First-principles data

| compound | system | method | remark | area-normalised count of contacts from film hafnium to electrode strontium [per nm²] | closest Hf(film)···Sr(electrode) contact [Å] | interatomic distance averaged over Hf(film)···Sr(electrode) contacts [Å] | area-normalised count of contacts from film barium to electrode strontium [per nm²] | closest Ba(film)···Sr(electrode) contact [Å] | interatomic distance averaged over Ba(film)···Sr(electrode) contacts [Å] |
|---|---|---|---|---|---|---|---|---|---|
| short-circuited SrRuO3/BaTiO3/SrRuO3 (001) capacitor with a tetragonal P4mm film and SrO-terminated electrodes | 17 cation planes thick, ending in TiO2, cubic perovskite SrRuO3 strained to fit the film, abrupt single-domain model, with Hf in place of all the outermost cations at its top interface, polarized away from the top interface, at the interface that the polarization points away from | r2SCAN+rVV10 | not checked against measurements | 25.4 | 3.50 | 3.50 | 6.4 | 4.23 | 4.23 |